Calculations on Ba<sub>2</sub>PdPt<sub>4</sub>In<sub>3</sub> in P-4m2 with DFT (r2SCAN) yield a states at the Fermi level per eV per atom of its element (Ba 5d) of 0.40, a states at the Fermi level per eV per atom of its element (Pd 4d) of 0.39, a states at the Fermi level per eV per atom of its element (Pt 5d) of 0.26, a states at the Fermi level per eV per atom of its element (In 5s) of 0.086 and a states at the Fermi level per eV per atom of its element (In 5p) of 0.48.